Calculated properties

- pristine Co(0001), band of the umbrella of CH3 bonded to C (one mode per cell) at the reacting site after the step EtSH → SEt* + H* (EtSH dissociates at a bond to H), A<sub>cell</sub> = 0.8 nm²: rev-vdW-DF2 (remark: not checked against measurements; the product may have lower forms) infrared intensity (per cell, field normal to the surface) 0.4 km/mol
- bare β-Ga2O3(010), ordered monolayer of the carboxylic acid C13H26O2 (R-COOH → RCOO* + H*, R = dodecyl, H* on a surface anion), 2.91 molecules per nm², 2 per cell: BEEF-vdW on rev-vdW-DF2 geometries (remark: not checked against measurements; the uncoated surface has a lower, rebuilt form) reaction energy per molecule (from the uncoated surface and the gas, negative if favourable) -2.99 eV
- initially clean bixbyite Y<sub>2</sub>O<sub>3</sub>(111) after adsorption of 1.5 HBr/nm², A = 1.94 nm² per surface cell: r2SCAN+rVV10 mean Bader charge (added Br bonded to 3 Y) -0.80 e, mean Br-Y bond length (added Br bonded to 3 Y) 3.083 Å
- a-In–Ga–Zn–O with cation ratio In:Ga:Zn = 2:3:1, H atom (neighbours Ga at 1.61 Å (which has 3 O), In at 2.08 Å (5 O); nearest O at 2.65 and 2.67 Å) at an O vacancy with one H 3.3 Å away (charge 0; as H on metal; the missing O was bonded to 2 In, 1 Ga and 1 Zn; the metals nearest to the vacant site are In at 1.9 Å, In at 2.0 Å, In at 2.6 Å, In at 2.8 Å and Ga at 3.4 Å): HSE06 on r2SCAN geometries (remark: not checked against measurements; a learned potential made the glass; this form is never the stable one in HSE06) isotropic ¹H hyperfine coupling 8.6 MHz, principal ¹H hyperfine value (smallest in size) 7.1 MHz, principal ¹H hyperfine value (middle in size) 7.6 MHz, principal ¹H hyperfine value (largest in size) 11.0 MHz
- monoclinic hafnia, C–W complex (C<sub>O</sub>–W<sub>Hf</sub>), charge +1, spin 1/2, on the O site with 4 Hf at a mean 2.20 Å, about C1 symmetry, nucleus: Hf with 6 O at 2.03 to 2.23 Å and 1 C at 2.44 Å, 2.44 Å from the atom with the most spin: DD-PBE0 on HSE06 geometries (remark: this charge is never the stable one) net spin on the atom (in its Voronoi cell) 0.047 electrons
- bare Ta(110), surface Ta atom (bonded to 10 Ta, and to C of the adsorbate; level with the adsorbate-free surface's top heavy atom) beside the adsorbed product of the step Et* → CH2=CH2* + H* (earlier: Et is adsorbed alone), coverage 0.81 per nm²: r2SCAN on r2SCAN+rVV10 geometries (remark: the product may have lower forms) Bader charge of Ta (ground state) 0.20 e, Bader charge of Ta (with the core hole, counting its charge) -0.52 e
- CoSi<sub>2</sub> (cobalt disilicide) in #225, H interstitial, at 1 bar H<sub>2</sub>, assuming no compound formation: r2SCAN+rVV10 on rescaled r2SCAN geometries (remark: not checked against measurements) log10 of the solubility in H atoms per host atom (100 °C) -15.1, log10 of the solubility in H atoms per host atom (400 °C) -9.7, log10 of the solubility in H atoms per host atom (800 °C) -7.1
- H<sub>2</sub>O* → OH* + H* on Ir(211) at a MeCp precoverage of 1.6 nm⁻², lateral cell area: 1.82 nm²: optB88-vdW//rev-vdW-DF2 (remark: the same calculation in rev-vdW-DF2 missed its lab check on clean surfaces' barriers; any barrier to entering the layer is left out) energy of the transition state relative to the gas-phase reactant -0.06 eV
- elementary step SiH<sub>3</sub>Cl* → SiH<sub>3</sub>* + Cl* on RuSi(110) (CsCl structure, Ru/Si termination) precovered with 13.4 O nm⁻², lateral cell area: 0.97 nm²: RPBE//rev-vdW-DF2 (remark: the layer has a lower arrangement that the search missed; the barrier may be too high, as the path starts above the reactants' lowest state; the surface itself rearranges; counts from the reactant's rearranged layer; the top may be too high, as its layer is in a higher form than the reactant's; may include a further rebuilding of the surface; it binds differently on the clean surface) energy of the transition state less that on the clean surface, both relative to the gas 3.17 eV
- Nb (niobium metal) in #229, vacancy-assisted Y migration, substitutional on the Nb site, paired with V_Nb: optB86b-vdW on r2SCAN geometries (remark: the same calculation in r2SCAN missed its lab check on differences between solutes) activation energy of diffusion with equilibrium vacancies 2.79 eV, activation energy of diffusion at a fixed vacancy concentration -0.01 eV
- H diffusion along the Σ5 (210)[001] symmetric tilt grain boundary in fcc Ag: PBEsol (remark: the same calculation in r2SCAN missed its lab check) activation energy including any defect formation (along [001]) 0.15 eV, activation energy including any defect formation (along [1-20]) 0.18 eV, activation energy in the easiest direction minus the bulk's -0.11 eV, activation energy in the easiest direction minus the bulk's, plus the segregation energy -0.26 eV
- N diffusion along the coincidence interface of Ru(0001) with Ta-terminated WC-type TaN(0001), matched at 16:13 surface cells, rotated by 13.9°, TaN strained by 2.2% and 2.2%: r2SCAN (remark: this method missed its lab check; an idealized interface) activation energy including any defect formation (along [2-1-10]) 2.47 eV, activation energy including any defect formation (along [01-10]) 2.47 eV, activation energy in the easiest direction minus the bulk's 1.46 eV, activation energy in the easiest direction minus the bulk's, plus the segregation energy -1.70 eV
- MgO (magnesia), Sc–H complex (Sc<sub>Mg</sub>–H<sub>i</sub>), defect charge +1, electron spin 1/2, point symmetry close to C_3v: PBEsol on HSE06 geometries (remark: this charge is never the stable one) net spin on all the H atoms 0.40 electrons, net spin on all the Mg atoms 0.03 electrons, net spin on all the O atoms 0.49 electrons, net spin on all the Sc atoms 0.07 electrons
- 2H-molybdenum diselenide, Ce dopant on a Mo site: HSE06 (remark: not checked against measurements) highest stable charge 0.00 e, lowest stable charge -2 e
- ZrSi<sub>2</sub> (zirconium disilicide) in #63, vacancy-assisted Sn migration, on Si's site, paired with a Si vacancy, axes c < a < b: optB86b-vdW on r2SCAN geometries (remark: not checked against measurements) solute-vacancy binding energy (positive if they attract) 0.04 eV
- perovskite polymorph of CaTiO<sub>3</sub>, (110) film, 0% epitaxial strain, P-1 structure, pseudocubic cell with a ≤ b: LDA (remark: the same calculation in r2SCAN+rVV10 missed its lab check; r2SCAN+rVV10 missed a lab check of how strain shifts anatase's soft mode) soft-mode share of the ionic permittivity along a 0.45, soft-mode share of the ionic permittivity along b 0.75
- a-Ta<sub>3</sub>N<sub>5</sub>, one N2 molecule, lowest-energy site in one cell, centered 2.54 Å from the nearest atom of the pristine glass, shortest contact N–Ta 2.33 Å: rev-vdW-DF2 on r2SCAN+rVV10 geometries (remark: not checked against measurements; a learned potential made the glass; bonds of the glass change; for the intact gas, which may also react with the glass) solution energy (from the free gas, negative if bound) 0.80 eV
- 3C-SiC in F-43m, B on C's site next to B on C's site, 3C polytype, charge +1, spin 1/2, about Cs symmetry, nucleus: B with 4 Si at 1.94 to 2.14 Å, part of the defect and with the most spin, mean of 2 alike: HSE06 (remark: probably depends on the cell's size) quadrupole coupling eQVzz/h of ¹¹B 2.88 MHz, field-gradient asymmetry η 0.55, net spin on the atom (in its Voronoi cell) 0.119 electrons, net s spin on the atom (in its PAW sphere) 0.004 electrons, net p spin on the atom (in its PAW sphere) 0.069 electrons
- Si(100)-(2×1), with one Cl on each dimer atom, etch step Cl(g) → Cl (on its neighbour Si), with none of the surface's bonds parted (the first reaction of Cl• near the C-Si back bond of (*Si)2(*SiCl)CCl; C in place of the reacting Si atom), 1.18 nm² cell: RPBE//r2SCAN+rVV10 (remark: r2SCAN+rVV10 missed its lab check on barriers; another bond may react more easily; its electronic state is in doubt; semilocal DFT tends to lower or remove radicals' barriers; the etchant has already bound at the start; the saddle may be that of another motion; without the halogen atom's spin-orbit coupling) transition-state energy (relative to the separated reactants) -0.73 eV
- yttrium adatom on platinum (100): transition-state theory on r2SCAN+rVV10 (remark: this method missed its lab check on barriers) rate per path of hopping in the easiest direction (25 °C) 0.0025 s⁻¹, rate per path of hopping in the easiest direction (100 °C) 2.6 s⁻¹, rate per path of hopping in the easiest direction (250 °C) 7100 s⁻¹, rate per path of hopping in the easiest direction (400 °C) 570000 s⁻¹
- a-In–Ga–Zn–O with cation ratio In:Ga:Zn = 5:1:6, O atom (bonded to 1 In, 1 Ga and 2 Zn; 3.09 Å from the defect) at an O vacancy (charge +2; the missing O was bonded to 4 Zn; nearest metals Zn at 2.0 Å, Zn at 2.1 Å, Zn at 2.1 Å, Zn at 2.3 Å and Ga at 3.3 Å): HSE06 on r2SCAN geometries (remark: such values missed their lab check; a learned potential made the glass; the sign means little, as η is near 1) quadrupole coupling C_Q of ¹⁷O -2.45 MHz
- the reaction HfH(NH2)Cl2* → HfHCl2* + NH2* on Hf/N-terminated HfN(100): optB88-vdW//rev-vdW-DF2 (remark: this method puts whole depositions too far uphill) reaction energy (each species adsorbed separately) 1.20 eV
- Ni<sub>3</sub>Si (trinickel silicide) in #221, vacancy-assisted Pd migration, substitutional on the Ni site, paired with V_Ni: PBEsol on r2SCAN geometries (remark: the same calculation in r2SCAN missed its lab check; an upper bound) activation energy of diffusion at a fixed vacancy concentration 1.04 eV
- amorphous InGaZnO<sub>4</sub> quenched at 3 K/ps, Ga atom (bonded to 4 O; 3.40 Å from the defect) at an O vacancy (charge +2; the missing O was bonded to 1 In and 1 Ga; nearest metals In at 2.3 Å, Zn at 2.9 Å, Ga at 3.1 Å, In at 3.2 Å and In at 3.3 Å): r2SCAN (remark: such values missed their lab check; a learned potential made the glass; includes a lasting rearrangement of the glass) quadrupole coupling C_Q of ⁷¹Ga 17.2 MHz, field-gradient asymmetry η 0.87